- F-covered Si(111) at 3.9 F atoms/nm², starting from the clean (2×2) reconstruction with adatoms and rest atoms, reaction F(g) → F(surface), 1.53 nm² cell: HSE06//r2SCAN+rVV10 (remark: r2SCAN+rVV10 missed its lab check on metals) mean reaction energy between zero coverage and this coverage -5.59 eV
- initially bare Cu(100), after adsorbing 15.8 F per nm², reaction HF(g) → F(surface) + 1/2 H2(g), 1.01 nm² cell: rev-vdW-DF2//r2SCAN+rVV10 (remark: r2SCAN+rVV10 missed its lab check; a rebuilt layer, which a real surface needn't reach) mean reaction energy between zero coverage and this coverage 0.09 eV
- 4H-SiC(11-20), clean before adsorbing 3.7 I nm⁻², reaction I(g) → I(surface), 1.07 nm² cell: HSE06//r2SCAN+rVV10 (remark: r2SCAN+rVV10 missed its lab check on metals) mean reaction energy between zero coverage and this coverage -2.30 eV
- initially clean Ag(100) after adsorption of 6.0 F atoms per nm², reaction 1/2 F2(g) → F(surface), 1.33 nm² cell: rev-vdW-DF2//r2SCAN+rVV10 (remark: r2SCAN+rVV10 missed its lab check) mean reaction energy between zero coverage and this coverage -2.60 eV, ΔEr averaged over the coverage interval starting at 3.0 nm⁻² and ending at this coverage -2.54 eV
- GaN(10-10), with one F on each top Ga and one H on each top N, after replacing 3.0 N per nm² by 3 F each, reaction N(surface) + 3 HF(g) → 3 F(surface) + NH3(g), 0.99 nm² cell: rev-vdW-DF2//r2SCAN+rVV10 (remark: not checked against measurements; a rebuilt layer, which a real surface needn't reach) mean reaction energy between zero coverage and this coverage -1.25 eV, ΔEr averaged over the coverage interval starting at 2.0 nm⁻² and ending at this coverage -1.57 eV
- initially clean Pd(111) after adsorption of 15.3 O atoms per nm², reaction O(g) → O(surface), 0.79 nm² cell: rev-vdW-DF2//r2SCAN+rVV10 (remark: r2SCAN+rVV10 missed its lab check; a rebuilt layer, which a real surface needn't reach; its electronic state is in doubt; r2SCAN+rVV10's magnetism here may be an artefact) mean reaction energy between zero coverage and this coverage -3.91 eV
- tetragonal SrTiO3(001) with SrO termination, initially bare, after uptake of 14.9 HF/nm², reaction HF(g) → HF(surface, split or whole), 1.21 nm² cell: rev-vdW-DF2//r2SCAN+rVV10 (remark: not checked against measurements; a rebuilt layer, which a real surface needn't reach) mean reaction energy between zero coverage and this coverage -1.55 eV, ΔEr averaged over the coverage interval starting at 9.9 nm⁻² and ending at this coverage -1.38 eV
- InP(110) surface carrying 10.9 adsorbed iodine atoms per nm², with no adsorbates beforehand, reaction I(g) → I(surface), 1.47 nm² cell: HSE06//r2SCAN+rVV10 (remark: r2SCAN+rVV10 missed its lab check on metals; a rebuilt layer, which a real surface needn't reach) mean reaction energy between zero coverage and this coverage -1.76 eV
- Ge(100) 2×1 with both atoms of every dimer bearing one H, after 1.6 HCl per nm² have adsorbed, reaction HCl(g) → HCl(surface, split or whole), 1.28 nm² cell: r2SCAN+rVV10 (remark: this method missed its lab check on metals; a rebuilt layer, which a real surface needn't reach) mean reaction energy between zero coverage and this coverage -0.70 eV, ΔEr averaged over the coverage interval starting at 0.8 nm⁻² and ending at this coverage -0.71 eV
- initially clean Ru(10-10) after adsorption of 26.2 H atoms per nm², reaction 1/2 H2(g) → H(surface), 0.92 nm² cell: RPBE//r2SCAN+rVV10 (remark: r2SCAN+rVV10 missed its lab check; r2SCAN+rVV10's magnetism here may be an artefact) mean reaction energy between zero coverage and this coverage -0.15 eV, ΔEr averaged over the coverage interval starting at 17.4 nm⁻² and ending at this coverage 0.21 eV
- rearranged configuration of clean monoclinic ZrO2(001) after Br-for-O substitution (5.6 O nm⁻², 2 Br per O), reaction O(surface) + Br2(g) → 2 Br(surface) + 1/2 O2(g), 1.07 nm² cell: r2SCAN+rVV10 (remark: not checked against measurements; a rebuilt layer, which a real surface needn't reach) mean reaction energy between zero coverage and this coverage 0.13 eV
- GaAs(110) surface carrying 8.9 adsorbed oxygen atoms per nm², with no adsorbates beforehand, reaction O(g) → O(surface), 1.35 nm² cell: rev-vdW-DF2//r2SCAN+rVV10 (remark: r2SCAN+rVV10 missed its lab check on metals; a rebuilt layer, which a real surface needn't reach) mean reaction energy between zero coverage and this coverage -5.56 eV
- initially clean Rh(100) after adsorption of 13.9 S atoms per nm², reaction 1/2 S2(g) → S(surface), 1.15 nm² cell: rev-vdW-DF2//r2SCAN+rVV10 (remark: r2SCAN+rVV10 missed its lab check; a rebuilt layer, which a real surface needn't reach; r2SCAN+rVV10's magnetism here may be an artefact) mean reaction energy between zero coverage and this coverage -2.26 eV, ΔEr averaged over the coverage interval starting at 10.5 nm⁻² and ending at this coverage -1.11 eV
- restructured bare (0001) surface of β-Si3N4 following adsorption of 4.0 hydrogen atoms per square nanometer, reaction 1/2 H2(g) → H(surface), 1.50 nm² cell: RPBE//r2SCAN+rVV10 (remark: not checked against measurements; its edge-sharing tetrahedra may be unusually reactive) mean reaction energy between zero coverage and this coverage -1.24 eV, ΔEr averaged over the coverage interval starting at 2.7 nm⁻² and ending at this coverage -1.24 eV
- initially bare Au(111), after adsorbing 10.3 O per nm², reaction H2O(g) → O(surface) + H2(g), 0.87 nm² cell: rev-vdW-DF2//r2SCAN+rVV10 (remark: r2SCAN+rVV10 missed its lab check; a rebuilt layer, which a real surface needn't reach) mean reaction energy between zero coverage and this coverage 2.25 eV
- fluorinated m-HfO2(001) (7.6 bridging F nm⁻²) after exchange of 2.8 O nm⁻² for 2 F apiece, reaction O(surface) + F2(g) → 2 F(surface) + 1/2 O2(g), 1.05 nm² cell: rev-vdW-DF2//r2SCAN+rVV10 (remark: not checked against measurements; a rebuilt layer, which a real surface needn't reach; the starting surface has a lower form) mean reaction energy between zero coverage and this coverage -4.63 eV
- α-quartz SiO2(10-10) with 7.6 vicinal silanols per nm², after adsorbing 6.1 HF per nm², reaction HF(g) → HF(surface, split or whole), 1.31 nm² cell: HSE06//r2SCAN+rVV10 (remark: not checked against measurements) mean reaction energy between zero coverage and this coverage -0.67 eV, ΔEr averaged over the coverage interval starting at 4.6 nm⁻² and ending at this coverage -0.58 eV
- initially clean W(100) after adsorption of 1.3 F atoms per nm², reaction 1/2 F2(g) → F(surface), 0.80 nm² cell: RPBE//r2SCAN+rVV10 (remark: r2SCAN+rVV10 missed its lab check; r2SCAN+rVV10's magnetism here may be an artefact) mean reaction energy between zero coverage and this coverage -4.28 eV
- rutile SnO2 with 4.7 substitutions per nm² (2 Br for one O) on its originally clean (110) facet, reaction O(surface) + 2 HBr(g) → 2 Br(surface) + H2O(g), 1.29 nm² cell: rev-vdW-DF2//r2SCAN+rVV10 (remark: not checked against measurements; sensitive to the slab's thickness) mean reaction energy between zero coverage and this coverage -1.37 eV, ΔEr averaged over the coverage interval starting at 3.1 nm⁻² and ending at this coverage -0.28 eV
- initially clean Nb(110) after adsorption of 9.8 I atoms per nm², reaction 1/2 I2(g) → I(surface), 0.92 nm² cell: rev-vdW-DF2//r2SCAN+rVV10 (remark: r2SCAN+rVV10 missed its lab check; a rebuilt layer, which a real surface needn't reach) mean reaction energy between zero coverage and this coverage -1.96 eV, ΔEr averaged over the coverage interval starting at 6.5 nm⁻² and ending at this coverage -0.56 eV
- cubic-phase TaN (100) surface, bare before adsorption, with 5.2 × 10¹⁴ H atoms/cm² adsorbed, reaction 1/2 H2(g) → H(surface), 0.77 nm² cell: RPBE//r2SCAN+rVV10 (remark: not checked against measurements; r2SCAN+rVV10's magnetism here may be an artefact; the slab may be too thin; the starting surface has a lower form) mean reaction energy between zero coverage and this coverage -0.20 eV, ΔEr averaged over the coverage interval starting at 2.6 nm⁻² and ending at this coverage -0.16 eV
- initially bare Ir(100), after adsorbing 6.8 Cl per nm², reaction 1/2 Cl2(g) → Cl(surface), 1.18 nm² cell: RPBE//r2SCAN+rVV10 (remark: r2SCAN+rVV10 missed its lab check) mean reaction energy between zero coverage and this coverage -1.54 eV, ΔEr averaged over the coverage interval starting at 3.4 nm⁻² and ending at this coverage -1.48 eV
- rearranged form of hydroxylated hexagonal La2O3(0001), with OH, after replacing 2.5 OH per nm² by Cl, reaction OH(surface) + HCl(g) → Cl(surface) + H2O(g), 1.20 nm² cell: RPBE//r2SCAN+rVV10 (remark: not checked against measurements; a rebuilt layer, which a real surface needn't reach) mean reaction energy between zero coverage and this coverage -1.05 eV, ΔEr averaged over the coverage interval starting at 0.8 nm⁻² and ending at this coverage -1.05 eV
- CoSi2(111) (Si/Co/Si trilayer termination) + 12.8 S/nm² (adsorbed on the bare surface), reaction S(g) → S(surface), 1.10 nm² cell: r2SCAN+rVV10 (remark: not checked against measurements; a rebuilt layer, which a real surface needn't reach) mean reaction energy between zero coverage and this coverage -4.20 eV
- initially clean Al(100) after adsorption of 12.6 S atoms per nm², reaction 1/2 S2(g) → S(surface), 1.27 nm² cell: r2SCAN+rVV10 (remark: this method missed its lab check; a rebuilt layer, which a real surface needn't reach) mean reaction energy between zero coverage and this coverage -2.67 eV, ΔEr averaged over the coverage interval starting at 9.4 nm⁻² and ending at this coverage -2.80 eV
- HBr/a-Al2O3 (coverage 9.9 nm⁻², clean starting surface), reaction HBr(g) → HBr(surface, split or whole), 1.11 nm² cell: RPBE//r2SCAN+rVV10 (remark: not checked against measurements; a rebuilt layer, which a real surface needn't reach; one patch of a glass that a learned potential made) mean reaction energy between zero coverage and this coverage -0.64 eV, ΔEr averaged over the coverage interval starting at 7.2 nm⁻² and ending at this coverage -0.10 eV
- AlN(10-10) whose top Al and N atoms carry one NH2 and one H respectively, after Br has displaced 1.1 NH2 per nm², reaction NH2(surface) + HBr(g) → Br(surface) + NH3(g), 0.93 nm² cell: r2SCAN+rVV10 (remark: not checked against measurements) mean reaction energy between zero coverage and this coverage -0.97 eV
- fluorinated (110) surface of rutile GeO2, with initial terminal and bridging F coverages of 5.6 and 5.6 nm⁻², respectively, after substituting 2 F for each of 0.9 O per nm², reaction O(surface) + F2(g) → 2 F(surface) + 1/2 O2(g), 1.07 nm² cell: rev-vdW-DF2//r2SCAN+rVV10 (remark: not checked against measurements; a rebuilt layer, which a real surface needn't reach; sensitive to the slab's thickness) mean reaction energy between zero coverage and this coverage -2.91 eV
- Y2O3(111) (bixbyite phase, fluorinated, 3.1 μ-F/nm²) + 1.0 adsorbed HF/nm², reaction HF(g) → HF(surface, split or whole), 1.94 nm² cell: r2SCAN+rVV10 (remark: not checked against measurements) mean reaction energy between zero coverage and this coverage -2.50 eV, ΔEr averaged over the coverage interval starting at 0.5 nm⁻² and ending at this coverage -2.52 eV
- initially bare monoclinic WO3(001), after adsorbing 0.9 HF per nm², reaction HF(g) → HF(surface, split or whole), 1.08 nm² cell: r2SCAN+rVV10 (remark: not checked against measurements) mean reaction energy between zero coverage and this coverage -0.87 eV
- reconstructed fluorinated rutile TiO2(110) with terminal and bridging F, after replacing 5.2 O per nm² by 2 F each, reaction O(surface) + 2 HF(g) → 2 F(surface) + H2O(g), 1.15 nm² cell: HSE06//r2SCAN+rVV10 (remark: not checked against measurements; a rebuilt layer, which a real surface needn't reach; sensitive to the slab's thickness) ΔEr averaged over the coverage interval starting at 3.5 nm⁻² and ending at this coverage -0.79 eV
- RuAl(110) surface carrying 12.0 adsorbed nitrogen atoms per nm², with no adsorbates beforehand, reaction 1/2 N2(g) → N(surface), 1.00 nm² cell: r2SCAN+rVV10 (remark: this method missed its lab check; a rebuilt layer, which a real surface needn't reach; r2SCAN+rVV10's magnetism here may be an artefact) ΔEr averaged over the coverage interval starting at 8.0 nm⁻² and ending at this coverage -0.66 eV